Calculated properties

Si, pair made of a F interstitial defect and Zn at a substitutional site (F_i–Zn_Si), charge +1, C1 symmetry, atom: the defect's F, with 1 Si and 1 Zn as neighbours / r2SCAN meta-GGA / Si–F–Zn bond angle: 164 degrees